Computed values

We ran GAM on tetragonal Pt4Cu5 (I4/mmm, #139) and found that its DOS near E_F (about ±0.2 eV) is 0.678 states/eV per atom.